[G₀W₀@r²SCAN, before the exciton] MgO (space group Fm-3m, no. 225): calculated QP gap E_g (G₀W₀, no e–h interaction) = 8.11 eV
[G₀W₀@r²SCAN, before the exciton] chalcopyrite ZnSiP2 (space group I-42d, no. 122): calculated QP gap E_g (G₀W₀, no e–h interaction) = 2.14 eV
[G₀W₀@r²SCAN, before the exciton] chalcopyrite BeGeAs2: calculated QP gap E_g (G₀W₀, no e–h interaction) = 1.52 eV
[G₀W₀@r²SCAN, before the exciton] Al2LiO2N (space group Cmc21, no. 36): calculated QP gap E_g (G₀W₀, no e–h interaction) = 6.67 eV
[G₀W₀@r²SCAN, before the exciton] RbKHfO2(O2) (space group P21/c): calculated QP gap E_g (G₀W₀, no e–h interaction) = 6.90 eV
[G₀W₀@r²SCAN, before the exciton] Mg4Te3Se (space group P-4m2): calculated QP gap E_g (G₀W₀, no e–h interaction) = 3.94 eV
[G₀W₀@r²SCAN, before the exciton] CdGa2SiP4 (space group I-42m): calculated QP gap E_g (G₀W₀, no e–h interaction) = 2.27 eV
[G₀W₀@r²SCAN, before the exciton] AlBa3O3NHF (space group Pnma, no. 62): calculated QP gap E_g (G₀W₀, no e–h interaction) = 5.62 eV
[G₀W₀@r²SCAN, before the exciton] RhSc3S6 (space group R3, no. 146): calculated QP gap E_g (G₀W₀, no e–h interaction) = 1.86 eV
[G₀W₀@r²SCAN, before the exciton] cubic MoNa2O4: calculated QP gap E_g (G₀W₀, no e–h interaction) = 7.48 eV
[G₀W₀@r²SCAN, before the exciton] Dy4O5S (space group P-3m1, no. 164) (remark: 4f levels left out): calculated QP gap E_g (G₀W₀, no e–h interaction) = 4.95 eV
[G₀W₀@r²SCAN, before the exciton] WLi2O4-I: calculated QP gap E_g (G₀W₀, no e–h interaction) = 8.13 eV
[G₀W₀@r²SCAN, before the exciton] Er2O2CN2 (space group P-3m1, no. 164) (remark: 4f levels left out): calculated QP gap E_g (G₀W₀, no e–h interaction) = 6.01 eV
[G₀W₀@r²SCAN, before the exciton] Sn3PbO8 (space group Cmmm, no. 65): calculated QP gap E_g (G₀W₀, no e–h interaction) = 2.12 eV
[G₀W₀@r²SCAN, before the exciton] K12SiTe3F10 (space group Im-3m): calculated QP gap E_g (G₀W₀, no e–h interaction) = 4.85 eV
[G₀W₀@r²SCAN, before the exciton] SiSe2 (space group I-42d): calculated QP gap E_g (G₀W₀, no e–h interaction) = 4.03 eV